short-circuited TiN(111)/wz-Zn0.67Mg0.33O(0001)/TiN(111) heterostructure with each electrode terminated by its Ti plane, 8 cation planes thick, ordered alloy with zigzag chains of the rarer cation, rock-salt TiN strained to fit the film, single domain, at the interface that the polarization points away from
functional: r²SCAN+rVV10
remark: not checked against measurements; the electrode is strained by up to 6.1%; an interface reacted
distance from the film's outermost cations to the electrode's first plane: 2.49 Å
buckling of the electrode's first plane: 0.00 Å
Bader charge of the nearer half of the electrode: 9.40 e/nm²
mean Bader charge of the film's outermost O: -1.43 e
greatest height of the film's O beyond its outermost cations: 1.08 Å

B2 RuGa in Pm-3m, crystal structure from r2SCAN
functional: r²SCAN + Boltzmann transport with a constant relaxation time
remark: this method missed its lab check on Hall coefficients for a constant mean free path
ordinary weak-field Hall coefficient at 295 K (negative if electron-like): 1.38 ×10⁻¹⁰ m³/C

pristine anatase TiO2(101), reaction Ti* + 4 Hacac(g) → Ti vacancy holding 4 H + Ti(acac)4(g) at a top Ti atom (originally bonded to 5 O), 1.55 nm² surface cell
functional: r²SCAN+rVV10
remark: this method missed its lab check on which materials etch
overall reaction energy per atom removed: -0.85 eV

third transition state in the aqueous cleavage of the Si-N bond of Si(OH)3-NHCH3 (a cluster model of SiCN) by water (helped by H3PO4), 3 further explicit waters, etchant at 1 mol/L, associative path; at this point: Si-N breaks
functional: ωB97M-V/SMD//B3LYP-D4
Si-N Wiberg bond order (bond to the leaving group): 0.12
intrinsic atomic orbital charge on the central Si: 1.92 e
intrinsic atomic orbital charge on the leaving N: -0.68 e

polar orthorhombic (Pca21) ZrO2 with Gd on 6.25% of the cation sites and compensating vacancies on 1.56% of the O sites, (111) film at -2% biaxial strain, one quasi-random Zr30Gd2O63 cell, single domain, axis 1 the long one and 3 along the polarization as counted from fluorite
functional: DFT (PBEsol)
remark: not checked against measurements; the polar phase is strongly distorted
piezoelectric constant d33,f of a clamped film (along its normal): 0.58 pm/V

α-Al2O3 in R-3c, Pt replacing Al (Pt_Al)
functional: HSE06 hybrid DFT
zero phonon line (electron capture at charge +1): 4.06 eV
relaxation energy (electron capture at charge +1): 1.63 eV
mean phonon energy (electron capture at charge +1): 83 meV
lower bound on the Huang Rhys factor (electron capture at charge +1): 19.6
classical barrier to nonradiative capture (electron capture at charge +1): 0.91 eV
emission peak if radiative (electron capture at charge +1): 2.43 eV

rock-salt MgO, Ba replacing Mg (Ba_Mg), charge-neutral
functional: r2SCAN meta-GGA
on-site force constant of Ba (in any direction): 19.4 eV/Å²

SiO2 (amorphous, dried, strained exposed Si, 1.4 free OH/nm²), reaction Si2H6 → SiH2(SiH3)* + H* (opening one of the surface's Si-O bonds), 1.45 nm² supercell
functional: ωB97M-V//r²SCAN+rVV10
remark: r2SCAN+rVV10 missed its lab check on barriers; a lower, reacted state exists; one patch of a glass that a learned potential made; the slab has a lower form
activation barrier (from the adsorbed state): 0.42 eV

C2H6 on Rh(111)
functional: detailed balance with unit sticking on optB88-vdW//rev-vdW-DF2
remark: the same calculation in rev-vdW-DF2 missed its lab check on binding energies
log10 of the desorption rate constant in s⁻¹ (200 °C): 10.6
log10 of the desorption rate constant in s⁻¹ (300 °C): 11.1
log10 of the desorption rate constant in s⁻¹ (400 °C): 11.5

isolated neutral S–Tl diatomic system, energies in the center-of-mass system, collision at zero impact parameter, lowest state found
functional: scalar-relativistic CCSD(T)
remark: not checked against measurements; lacks spin-orbit coupling, which matters here
distance of closest approach (at 1 eV): 1.829 Å
distance of closest approach (at 3 eV): 1.747 Å
distance of closest approach (at 10 eV): 1.584 Å
distance of closest approach (at 30 eV): 1.366 Å
distance of closest approach (at 100 eV): 1.088 Å

O vacancy in amorphous In–Ga–Zn–O with a cation ratio In:Ga:Zn of 1:3:6, 154-atom cell, configuration 1, Fermi energy at the conduction band edge, ½O2 reference
functional: r2SCAN meta-GGA
remark: a learned potential made the glass; not checked against measurements
lowest formation energy plus long-range migration barrier (charge +2): 4.20 eV

clean Mo(110), (cyclopentadienyl)indium adsorbed, 1.12 nm² supercell
functional: r²SCAN+rVV10
remark: the adsorbed molecule has a nearly broken bond
change in the cell's dipole moment on adsorption (positive if its positive end points outward): 0.47 e Å
change in work function on adsorption: -0.81 eV
zero-point correction to the adsorption energy: -0.09 eV
harmonic entropy of adsorption (250 °C, 1 bar): -175 J/(mol K)